Calculated properties

[r2SCAN+rVV10] K2TcBr4Cl2 (I4/mmm, no. 139): ΔH_f = -1.41 eV/atom
[r2SCAN meta-GGA] MgRhGe (P4/nmm): ΔH_f = -0.57 eV/atom